First-principles data

GeSi2Sn3 (No. 44) (-1.5% (001) biaxial strain, out-of-plane dimension fixed) was studied in LDA, where its lowest zone-center optical phonon frequency (negative if imaginary) equals 61.56 cm^-1.
In3GaP2Sb2 (Cm) (at 3 GPa) was studied in r²SCAN, where its lowest zone-center optical phonon frequency (negative if imaginary) equals 30.04 cm^-1.
Within HSE12s, the magnesium scandium selenide MgSc2Se (No. 166) is found to have a lowest zone-center optical phonon frequency (negative if imaginary) of 152.4 cm^-1.
Zn3Al (C2/m) (+2% biaxial strain in the (010) plane) was studied in SevenNet-0 (machine-learned potential), where its lowest zone-center optical phonon frequency (negative if imaginary) equals 63.93 cm^-1.
Ca2AuCuP2 (P-6m2) (-0.5% biaxial strain in the (10-10) plane) was studied in SevenNet-0 (machine-learned potential), where its lowest zone-center optical phonon frequency (negative if imaginary) equals 33.48 cm^-1.
the vanadium molybdenum chromium oxide VMo2CrO6 (No. 146) was studied in GGA-PBEsol, where its lowest zone-center optical phonon frequency (negative if imaginary) equals 217.8 cm^-1.
Within LDA, Ba3In2O5Se (No. 123) is found to have a lowest zone-center optical phonon frequency (negative if imaginary) of 42.03 cm^-1.
dipotassium oxide (K2O) (No. 62) was studied in r2SCAN+D4, where its lowest zone-center optical phonon frequency (negative if imaginary) equals 68.28 cm^-1, its average high-frequency dielectric constant equals 3.021 and its zero-frequency electronic refractive index (directional average) equals 1.738.
Li2S3Si (No. 36) (P = 4 GPa) was studied in r2SCAN+D3(BJ), where its lowest zone-center optical phonon frequency (negative if imaginary) equals 87.40 cm^-1, its average high-frequency dielectric constant equals 4.294 and its zero-frequency electronic refractive index (directional average) equals 2.072.
the calcium lead telluride Ca4PbTe5 (No. 139) (under +3.6% shear between [100] and [001]) was studied in r²SCAN, where its lowest zone-center optical phonon frequency (negative if imaginary) equals 28.99 cm^-1.
Within GGA-PBEsol, CdZnSn2Sb4 (I-4) (at 4.5 GPa) is found to have a lowest zone-center optical phonon frequency (negative if imaginary) of 18.06 cm^-1.
LaMgAuAg (R3m) was studied in HSE, where its lowest zone-center optical phonon frequency (negative if imaginary) equals 78.70 cm^-1.
the Ta-Nb-Al compound TaNb2Al (No. 123) was studied in PET-OMAD-S (machine-learned potential), where its lowest zone-center optical phonon frequency (negative if imaginary) equals 145.5 cm^-1.
Within GGA-PBEsol, Mg4SSe2Te (No. 160) is found to have a lowest zone-center optical phonon frequency (negative if imaginary) of 31.60 cm^-1, an average high-frequency dielectric constant of 4.924 and a zero-frequency electronic refractive index (directional average) of 2.219.
ditungsten nitride (W2N) (No. 194) (+3% (10-10) biaxial strain) was studied in r²SCAN, where its lowest zone-center optical phonon frequency (negative if imaginary) equals 49.55 cm^-1.
Within PET-OMat-S+D3(BJ) (machine-learned potential), Cs2F5MoO (No. 107) (-3.6% (001) biaxial strain) is found to have a lowest zone-center optical phonon frequency (negative if imaginary) of 49.71 cm^-1.
Within PET-MAD-S 1.6 (machine-learned potential), the Ca-In-Al compound Ca3In2Al (No. 123) is found to have a lowest zone-center optical phonon frequency (negative if imaginary) of 69.93 cm^-1.
the Sc-Pb compound Sc3Pb (No. 194) was studied in HISS, where its lowest zone-center optical phonon frequency (negative if imaginary) equals 80.86 cm^-1.
the tungsten silicide WSi (No. 129) was studied in HSE, where its lowest zone-center optical phonon frequency (negative if imaginary) equals 176.2 cm^-1.
Within r²SCAN, the Cr-Ir compound CrIr5 (No. 65) is found to have a lowest zone-center optical phonon frequency (negative if imaginary) of 113.5 cm^-1.
Within GGA-PBEsol, chalcopyrite CdSb2Sn is found to have a lowest zone-center optical phonon frequency (negative if imaginary) of 31.28 cm^-1.
the Ta-Pd compound TaPd5 (No. 65) (+1.6% (010) biaxial strain) was studied in r²SCAN, where its lowest zone-center optical phonon frequency (negative if imaginary) equals 91.88 cm^-1.
Within GFN1-xTB (tight binding), rock-salt indium arsenide (No. 225) (+2% (001) biaxial strain, out-of-plane dimension fixed) is found to have a lowest zone-center optical phonon frequency (negative if imaginary) of 177.1 cm^-1.
Hg3SeTe2 (No. 119) (uniaxial strain ε = -1.5% along [100]) was studied in GGA-PBEsol, where its lowest zone-center optical phonon frequency (negative if imaginary) equals 17.37 cm^-1.